DFT results

Q: What does DFT-HSE06 give for an Al interstitial defect in magnesium monoxide (most stable configuration on the diffusion path) (remark: not checked against measurements)?
A: The P<sub>min</sub> (q = +1, E<sub>F</sub> at VBM), lowest principal value of the elastic dipole tensor P<sub>ij</sub> (P > 0 for expansion) is 23.6 eV, the middle principal elastic dipole moment at charge +1, Fermi level at VBM (sign convention: positive expands the crystal) is 23.6 eV and the largest principal value of the elastic dipole tensor in charge state +1 with the Fermi level at the VBM (positive for lattice expansion) is 43.1 eV.

Task: estimate the DFT-r2SCAN result for interstitial In in cubic Y2O3 (Ia-3) (in the lowest form on its migration path) (remark: not checked against measurements).
Answer: P<sub>min</sub> (q = +1, E<sub>F</sub> at VBM), lowest principal value of the elastic dipole tensor P<sub>ij</sub> (P > 0 for expansion) 14.3 eV, middle principal elastic dipole moment at charge +1, Fermi level at VBM (sign convention: positive expands the crystal) 14.3 eV and largest principal value of the elastic dipole tensor in charge state +1 with the Fermi level at the VBM (positive for lattice expansion) 24.5 eV

Task: estimate the DFT-r2SCAN result for Be on Si's site next to F on C's site in 4H-SiC (P63mc) (in its lowest form at each charge) (remark: not checked against measurements).
Answer: P<sub>min</sub> (q = -1, E<sub>F</sub> at VBM), lowest principal value of the elastic dipole tensor P<sub>ij</sub> (P > 0 for expansion) -11.9 eV, middle principal elastic dipole moment at charge -1, Fermi level at VBM (sign convention: positive expands the crystal) 5.2 eV and largest principal value of the elastic dipole tensor in charge state -1 with the Fermi level at the VBM (positive for lattice expansion) 16.7 eV

Q: What does DFT-HSE06 give for a Zn interstitial defect in gallium monoarsenide (most stable configuration on the diffusion path) (remark: a rival form or path lies close; the same calculation in r2SCAN missed its lab check)?
A: The lowest principal elastic dipole moment at charge 0 (positive sign: defect expands the lattice) is 7.9 eV, the intermediate principal elastic dipole component, charge 0 (sign convention: positive = expansive) is 7.9 eV and the elastic dipole tensor, max. principal value (q = 0, > 0 for expansion) is 9.1 eV.